lead(II) oxide (PbO) (space group Pnma)
functional: rev-vdW-DF2
hole mass (harmonic mean over directions): 2.759 m_e

FrNa2Li3P2 (space group R-3m)
functional: DFT (PBEsol)
hole mass (harmonic mean over directions): 0.753 m_e

CdSeTe4Zn4 (space group R3m)
functional: DFT (LDA)
hole mass (harmonic mean over directions): 0.179 m_e

CsRb3Au4 (space group R-3m)
functional: AM05
hole mass (harmonic mean over directions): 0.191 m_e

Pb2SSnTe2 (space group P3m1)
functional: DFT (PBEsol)
remark: doubtful: the gap is so narrow that the bands may be inverted
hole mass (harmonic mean over directions): 0.080 m_e

AgBGeO4 (space group I-4)
functional: DFT (PBEsol)
remark: doubtful
hole mass (harmonic mean over directions): 2.959 m_e

BeCd4Se5 (space group I-4)
functional: mTASK
hole mass (harmonic mean over directions): 0.373 m_e

Al3As5B2 (space group Imm2)
functional: DFT (r2SCAN)
hole mass (harmonic mean over directions): 0.228 m_e

InSe3Y (space group R3c)
functional: TASK
hole mass (harmonic mean over directions): 0.599 m_e

Cs2Ca2H2Cl3F (space group Fmmm)
functional: HISS
hole mass (harmonic mean over directions): 1.064 m_e
shear modulus (Hill average): 18.14 GPa
Young's modulus (Hill average): 45.12 GPa
highest zone-centre vibration of the computed cell: 1107 cm⁻¹
Poisson's ratio (Hill average): 0.243
longitudinal speed of sound in a polycrystal: 4.157 km/s

MgSiTe4Tl2 (space group I-42m)
functional: DFT (PBEsol)
hole mass (harmonic mean over directions): 0.371 m_e
shear modulus (Hill average): 12.75 GPa
Young's modulus (Hill average): 33.03 GPa
elastic constant C11: 38.46 GPa
elastic constant C12: 18.82 GPa
elastic constant C13: 17.93 GPa

Hf2S3Se (space group Pm)
functional: GLLB-SC
hole mass (harmonic mean over directions): 0.378 m_e

Ta3TeI7 (space group P63mc)
functional: rVV10
hole mass (harmonic mean over directions): 4.799 m_e

InSbTe3 (space group Pnma), sheet, 3 layers
functional: BEEF-vdW
hole mass (harmonic mean over directions): 0.361 m_e

bismuth niobate (BiNbO4) (space group I41/a)
functional: r2SCAN+rVV10
hole mass (harmonic mean over directions): 1.234 m_e

scheelite-type yttrium arsenate
functional: hybrid DFT (HSE06)
hole mass (harmonic mean over directions): 1.877 m_e

MgS2Se2Ta2 (space group Pnnm)
functional: DFT (r2SCAN)
hole mass (harmonic mean over directions): 0.567 m_e
shear modulus (Hill average): 55.93 GPa
Young's modulus (Hill average): 138.6 GPa
energy of mixing from MgTa2S4 and MgTa2Se4 in the Pnnm structure: 7.202 meV/atom
Poisson's ratio (Hill average): 0.239
longitudinal speed of sound in a polycrystal: 4.675 km/s

Cl2GeY2 (space group R-3m)
functional: DFT (r2SCAN)
hole mass (harmonic mean over directions): 0.555 m_e

CdMgSSe (space group Cm)
functional: DFT (r2SCAN)
hole mass (harmonic mean over directions): 0.521 m_e

Cd4MgZnS6 (space group P1)
functional: TM
hole mass (harmonic mean over directions): 0.400 m_e

Mg5SSe5Sr (space group Cm)
functional: hybrid DFT (HSE06)
hole mass (harmonic mean over directions): 0.441 m_e
energy of mixing from SrMg5Se6 and SrMg5S6 in the C2/m structure: 6.546 meV/atom

MoSSe (space group R3m), two-dimensional (2D) nanosheet, 1-layer slab
functional: r2SCAN+D3(BJ)+SOC
hole mass (harmonic mean over directions): 0.566 m_e

S4SnTe (space group Pmn21), two-dimensional (2D) nanosheet, thickness of 2 layers
functional: TASK
hole mass (harmonic mean over directions): 0.596 m_e

Cs4O4Ru (space group C2/m)
functional: BEEF-vdW
remark: doubtful
hole mass (harmonic mean over directions): 3.971 m_e